DFT results

## hydroxylated anatase TiO2(001), with 4.7 terminal OH per nm², S atom (in CH3O3S; bonded to 3 O and C) of the adsorbed product of the step OH* + MeSO3H → O3SMe* + H2O, coverage 0.78 per nm²
r2SCAN ΔSCF on r2SCAN+rVV10 geometries results
remark: not checked against measurements; the real surface's full reconstruction is left out; the product may have lower forms
S 2p3/2 BE shift relative to S coordinated to 3 O and one C in methanesulfonic acid (MSA) vapor: -0.76 eV
initial-state part of the S 2p3/2 shift (relative to S bonded to 3 O and C in gaseous MeSO3H): 0.81 eV
final-state (screening) part of the S 2p3/2 shift (relative to S bonded to 3 O and C in gaseous MeSO3H): -1.57 eV

## wurtzite AlN in P63mc, Be on Al's site next to Li on Al's site, charge -1, spin 1, about C1 symmetry, nucleus: N with 3 Al at 1.89 to 1.90 Å and 1 Li at 2.30 Å, 3.44 Å from the atom with the most spin
hybrid DFT (HSE06) results
¹⁴N HFC principal value A$_{ii}$ (lowest in magnitude): -6.29 MHz
¹⁴N HFC principal value A$_{ii}$ (second largest in magnitude): -6.65 MHz
largest-magnitude principal component of the nitrogen-14 hyperfine interaction: 44.6 MHz
part of the ¹⁴N hyperfine constant a$_{iso}$ due to core-electron spin polarization: -16.9 MHz

## antipolar orthorhombic (Pbca) HfO2 with Y on 6.25% of the cation sites and compensating vacancies on 1.56% of the O sites, clamped to the polar phase's (001) plane at 0% biaxial strain, in its own lowest orientation, one quasi-random Hf30Y2O63 cell
r2SCAN+rVV10 results
mean q$_{B}$(Y): 2.25 e
mean q$_{B}$(Hf): 2.73 e
mean q$_{B}$(O): -1.37 e

## Al at the Σ7 (321)[-111] symmetric tilt grain boundary in fcc Ir, 1.21 solute atoms per nm²
DFT (PBEsol) results
remark: the same calculation in r2SCAN missed its lab check
impurity segregation energy at its preferred segregation site, relative to its preferred site in bulk iridium (negative if bound): -0.18 eV

## amorphous In-Ga oxide (In:Ga = 1:5), Ga atom (bonded to 4 O; 3.81 Å from the defect) at interstitial H (charge -1; as a hydroxyl; nearest metals Ga at 2.2 Å, Ga at 2.3 Å, Ga at 2.3 Å, Ga at 2.6 Å and Ga at 2.7 Å)
DFT (r2SCAN) results
remark: such values missed their lab check; a learned potential made the glass; metals trap two of the electrons, and in HSE06 such forms are almost never as stable as charge +1; includes a lasting rearrangement of the glass
⁷¹Ga C_Q: 13.5 MHz
η$_{Q}$: 0.73

## outdiffusion of carbon at the Al$_{3}$Ta(110) surface with Al termination, carbon at 1.4 atoms per nm², moving from its lowest energy minimum at depths of 2.15 to 5 Å to its lowest at depths up to 2.15 Å
RPBE + harmonic transition-state theory on rescaled rev-vdW-DF2 geometries and vibrations results
remark: not checked against measurements; a whole plane shifted sideways, so it may depend on the slab's size; a lower route may have been missed
log₁₀(k/s⁻¹) at 200 °C: -9.8
log₁₀(k/s⁻¹) at 300 °C: -5.8
log₁₀(k/s⁻¹) at 400 °C: -3.0

## surface reaction Pt(CH$_{3}$)F$_{5}$(ads) + H(ads) → PtF$_{5}$(ads) + CH$_{4}$(ads) on Pt(111)
rev-vdW-DF2 results
remark: this method missed its lab check; the saddle is only one stage's, and another may be higher; DFT didn't follow the whole path
activation energy relative to the separately adsorbed reactants: 1.82 eV

## an extra Ir atom in borosilicate glass with four B to 15 Si, charge +1, Fermi level at mid-gap, mean over cells' lowest sites
PBEsol on r2SCAN geometries results
remark: not checked against measurements; the glass is a bond-switching model
dissolution energy relative to bulk Ir: 6.05 eV
E$_{sol}$ vs. isolated Ir atom: -2.33 eV

## a-Ga-Zn-O (cation ratio Ga:Zn = 2:1), O atom (bonded to 2 Ga and 1 Zn; to 2 Ga without the defect; 3.55 Å from the defect) at an O vacancy holding one H (charge +1; as H on metal; the missing O was bonded to 2 Ga and 1 Zn; nearest metals Ga at 1.7 Å, Zn at 3.0 Å, Ga at 3.0 Å, Ga at 3.2 Å and Ga at 3.5 Å)
DFT (r2SCAN) results
remark: such values missed their lab check; a learned potential made the glass; includes a lasting rearrangement of the glass
¹⁷O quadrupolar coupling constant C_Q: 5.97 MHz
η$_{Q}$: 0.40

## SiHI$_{2}$* on Si-terminated NbSi$_{2}$(10$\bar{1}$2) precovered with 13.7 Si*/nm², supercell area of 1.53 nm²
rev-vdW-DF2 results
remark: this method missed its lab check on clean surfaces; an adsorbed state may be short-lived; the layer has a lower arrangement that the search missed
adsorption energy penalty vs. the clean surface (positive = weaker binding): 0.14 eV

## monoclinic gallium oxide, gallium-site sodium (Na$_{Ga}$), 4i site, CN = 6 (O), mean d = 1.99 Å
hybrid DFT (HSE06) results
remark: the host's gap may be too narrow
trap level E$_{t}$ − E$_{v}$ (+/0): 0.66 eV
donor ionization energy (+/0): 3.55 eV
acceptor ionization energy (0/-): 1.16 eV
trap depth E$_{c}$ − E$_{t}$ (0/-): 3.04 eV

## single-silanol-terminated (101) surface of α-cristobalite SiO$_{2}$ with a hydroxyl density of 4.9 nm⁻², etch step (*NH)SiF2(CH3) + HF(g) + NH3(g) → *NH2 + NH3(g) + SiF3(CH3)(g) (HF breaking the last Si-N back bond, with NH3 as the proton's relay), cell area 1.63 nm²
HSE06-D3(BJ)//r2SCAN+rVV10 with a ωB97M-V cluster correction results
remark: not checked against measurements; a better way to the gas may need less
total desorption energy of the two gaseous products: 0.82 eV

## amorphous Si:H at 10 at.% H concentration (cell composition H$_{12}$Si$_{108}$), reaction Si-Si + H2S → Si-SH + H-Si of one molecule with one Si-Si bond, one bond picked for low E$_{TS}$, r = 2.39 Å, attacked Si coordination: 4 Si, leaving Si coordination: 4 Si at 94°/120°/124° to the bond
rev-vdW-DF2 on r2SCAN+rVV10 geometries results
remark: not checked against measurements; a learned potential made the glass; some cells of the glass have a lower form
ΔE(free molecule + empty glass → pre-reaction complex): -0.05 eV

## hydroxylated monoclinic HfO$_{2}$($\bar{1}$11) with terminal and bridging OH densities of 2.3 and 2.3 nm⁻² respectively, band of the Hf-O stretch of OH bonded to Hf (one mode per cell) at the reacting site before the step O-H* + TiCl4 → O-TiCl3* + HCl, 1.3 nm² surface cell
rev-vdW-DF2 results
average interatomic distance in the bonds that stretch: 2.050 Å

## reaction MoCp2Cl2* + BH2* → MoCp2Cl* + BH2Cl* on Mo(110)
rev-vdW-DF2 results
remark: further bonds break past the saddle
TS Mo···Cl distance (bond cleavage): 3.48 Å
Cl–B distance in the transition state, forming bond: 1.90 Å
imaginary frequency of the transition state (magnitude, rigid slab): 47 cm^-1
zero-point energy contribution to the forward activation barrier: 0.00 eV

## hydroxyl-terminated hexagonal La$_{2}$O$_{3}$(0001) with a surface OH density of 10.0 nm⁻², surface O atom (bonded to 3 La, and to Al of the adsorbate; 0.3 Å below the adsorbate-free surface's top heavy atom) beside the adsorbed product of the step O-AlCl2* + H2O → O-AlCl(OH)* + HCl (earlier: AlCl3 monomer binds at O-H and loses Cl as HCl), adsorbate coverage of 0.83 per nm²
r2SCAN+rVV10 results
remark: one of several forms of this termination; the surface is metastable, as it has a lower form; the product may have lower forms
smallest bond length d(O–La): 2.43 Å
distance from O to its farthest bonded La neighbor: 3.10 Å
O–Al bond length to the adsorbate: 1.72 Å

## Cl adsorbed on the Si-terminated (112) surface of tetragonal MoSi$_{2}$ with 6.5 preadsorbed Br atoms per nm², supercell area of 1.24 nm²
RPBE//rev-vdW-DF2 results
remark: the same calculation in rev-vdW-DF2 missed its lab check on clean surfaces; the surface itself rearranges; the layer has a lower arrangement that the search missed
adsorbate binding energy (negative = attractive): -2.42 eV
adsorption energy penalty vs. the clean surface (positive = weaker binding): 1.03 eV

## Ru(CO)$_{4}$(ads) on CO-precovered Ru(0001) with a CO areal density of 3.9 × 10^14 cm⁻², supercell area of 1.02 nm²
rev-vdW-DF2 results
remark: a ligand is bound by another atom than usual; an adsorbed state may be short-lived
shortest ruthenium-ruthenium bond from adsorbate to surface: 2.67 Å
minimum adsorbate–surface C–Ru distance: 2.05 Å
minimum adsorbate–surface O–Ru distance: 2.22 Å
longest ruthenium-carbon bond length in the adsorbate: 1.96 Å
longest carbon-oxygen bond length in the adsorbate: 1.25 Å
Ru–O bond distance in the adsorbate: 2.22 Å

## cubic diamond (carbon), substitutional magnesium impurity complexed with a substitutional sulfur impurity (Mg$_{C}$–S$_{C}$), charge +1, spin 1/2, about C3v symmetry, nucleus: C with 4 C at 1.51 to 1.55 Å, 2.31 Å from the atom with the most spin, mean of 6 alike
r2SCAN on HSE06 geometries results
Voronoi atomic spin population ρ: 0.011 electrons

## the reaction ZrBr4* + AlI2* → AlBrI2* + ZrBr3* on Al-terminated D023-ZrAl3(110)
optB88-vdW//rev-vdW-DF2 results
remark: the same calculation in rev-vdW-DF2 missed its lab check; further bonds break past the saddle
activation energy relative to the separately adsorbed reactants: 0.68 eV

## silicon carbide (SiC) in No. 186, N_Si at the C-core 30° Shockley partial in the basal plane, 4H polytype, Burgers vector 1/3⟨1-100⟩, line along ⟨11-20⟩, glide plane (0001), core structure: glide set, with its core atoms paired along the line, one defect per 12.3 Å of line
DFT (r2SCAN) results
nearest-neighbor distance of N at the dislocation core, charge state 0: 1.51 Å
Löwdin charge on N at the dislocation core in charge state 0: -0.11 e
Hirshfeld μ(N), core site, charge state 0: 0.19 Bohr magnetons
separation between the most favourable binding site and the centre of the dislocation core in charge state 0: 2.2 Å
excess Voronoi cell volume in the defect-free core at its preferred segregation site (charge state 0): -1.3 %

## nickel disilicide (NiSi$_{2}$) in No. 225, nickel-site vanadium
PBEsol on r2SCAN geometries results
V site moment, m(V): 0 Bohr magnetons

## interstitial H near the interface of SiO2 on Si0.75Ge0.25(001) strained to Si, 1.0 Å into the amorphous SiO2 from interface 2, bonded to 1 O at charge +1, bonded to 1 Si at charge -1
hybrid DFT (HSE06) results
remark: one site in one model; this method missed its lab check
(+1/-1) charge transition level above the VBM of Si$_{0.75}$Ge$_{0.25}$: 0.67 eV
E$_{C}$ − E$_{t}$ (+1/-1, Si$_{0.75}$Ge$_{0.25}$): 0.25 eV
(+1/-1) charge transition level above the a-SiO$_{2}$ VBM: 4.99 eV
(+1/-1) charge transition level below the CBM of amorphous SiO$_{2}$: 2.48 eV

## reactant complex of the gas-phase ligand exchange Ni(CH2CHCH2)Cp + In(CH3)3 → Ni(CH3)Cp + In(CH2CHCH2)(CH3)2, singlet state
ωB97X-D3(BJ) results
interatomic distance R(Ni-C) for the bond cleaved during the reaction: 1.96 Å
MBO of the Ni–C bond that breaks in the reaction: 2.02
interatomic distance R(In-C) for the bond cleaved during the reaction: 2.16 Å
MBO of the In–C bond that breaks in the reaction: 1.03
Ni–C distance (bond formed in the reaction): 3.76 Å
Mayer bond order of the Ni–C bond formed in the reaction: 0.00

## a-InGaZnO (In:Ga:Zn = 2:1:3), O atom (bonded to 1 Ga and 3 Zn; 3.04 Å from the defect) at an O vacancy (charge 0; the missing O was bonded to 1 In and 2 Zn; nearest metals Zn at 1.2 Å, In at 1.8 Å, Zn at 2.5 Å, Zn at 3.3 Å and Zn at 3.3 Å)
HSE06 on r2SCAN geometries results
remark: such values missed their lab check; a learned potential made the glass
¹⁷O quadrupolar coupling constant C_Q: -2.83 MHz

## unsupported (001) nanosheet comprising 6 cationic layers of m-ZrO$_{2}$ (P21/c), bare 2×1 supercell of 54 Å² with 1 La substituting for Zr and 1 interstitial H, dopants in cation layer 2 from the surface
PBEsol on r2SCAN+rVV10 geometries results
remark: not checked against measurements
solution energy E$_{sol}$ referenced to h-La$_{2}$O$_{3}$, H$_{2}$O and m-ZrO$_{2}$: -0.712 eV per La
dopant-induced shift in the vacuum-level step ΔE$_{vac}$ (dopant side minus far side): -0.29 eV

## gas-phase reaction Ti(CH$_{3}$O)Cl$_{3}$ + CH$_{3}$OH → Ti(CH$_{3}$O)$_{2}$Cl$_{2}$ + HCl
transition-state theory with Eckart tunneling on PW6B95-D3(BJ)//ωB97X-D3(BJ) results
remark: the same calculation in ωB97M-V missed its lab check on rates
log10 k at 100 °C (high-pressure limit, k in cm³ molecule⁻¹ s⁻¹): -17.5
log10 k at 200 °C (high-pressure limit, k in cm³ molecule⁻¹ s⁻¹): -16.8
log10 k at 300 °C (high-pressure limit, k in cm³ molecule⁻¹ s⁻¹): -16.3
log10 k at 400 °C (high-pressure limit, k in cm³ molecule⁻¹ s⁻¹): -15.9

## MgO in the rock-salt structure with Ca occupying 4 of the 16 Mg sites in the cell, SQS, no configurational averaging, zero stress, space group: P1, pseudocubic axes: a ≤ b ≤ c
DFT (LDA) results
remark: the same calculation in r2SCAN+rVV10 missed its lab check
soft-mode frequency (E ∥ a): 310 cm^-1

## beta-Si$_{3}$N$_{4}$ (0001) surface, 6.0 NH$_{2}$/nm² + 6.0 NH/nm², reaction N-H* + Ni(acac)2 → N-Ni(acac)* + Hacac (first ligand exchange), 1.50 nm² supercell
r2SCAN+rVV10 results
remark: not checked against measurements
precursor-state adsorption energy before reaction (negative = bound): -1.29 eV
reaction energy from separated reactants to separated products: 1.04 eV
reaction energy from separated reactants to separated products, best site found: -0.01 eV
reaction energy ΔE, separated reactants → adsorbed products (before desorption): 0.14 eV
desorption energy E$_{des}$ (gaseous product): 0.89 eV

## AlH$_{3}$(N(CH$_{3}$)$_{3}$) on IrAl(110) (Al/Ir termination) pre-covered by 2.9 CH$_{2}$CHCH$_{2}$ per nm², supercell area of 1.02 nm²
rev-vdW-DF2 results
remark: this method missed its lab check on clean surfaces; a bond is so stretched that an adsorbate may be little more than its pieces; it may split as it lands
adsorption energy penalty vs. the clean surface (positive = weaker binding): 0.73 eV

## monolayer of MoS2, then modified (S replaced by 2 O: 2.9 per nm²), recoil ejection of O from the surface, kick along the outward normal to the O atom, which has 1 O-Mo bond to the surface and is outermost, 1.40 nm² cell at 0 K, one trajectory after a recoil of 7.327 eV
r2SCAN molecular dynamics results
perpendicular kinetic energy E$_{⊥}$ of O at 6.16 fs: 4.66 eV
perpendicular kinetic energy E$_{⊥}$ of O at 14.32 fs: 2.47 eV
perpendicular kinetic energy E$_{⊥}$ of O at 25.3 fs: 1.28 eV
perpendicular kinetic energy E$_{⊥}$ of O at 39.79 fs: 0.69 eV
perpendicular kinetic energy E$_{⊥}$ of O at 60.45 fs: 0.40 eV

## zinc telluride (ZnTe), tellurium-site carbon (C$_{Te}$), charge state -2, free-carrier scattering neglected
HSE06 (partly with r2SCAN force constants) + T-matrix and Boltzmann transport results
remark: the same calculation in r2SCAN missed its lab check on dopants that give free carriers; the defect's scattering is probably a little low
concentration of defects at which the phonon thermal conductivity at 300 K falls by 10%: 1.5e+19 cm⁻³
concentration of defects at which the phonon thermal conductivity at 300 K falls by 50%: 2.2e+20 cm⁻³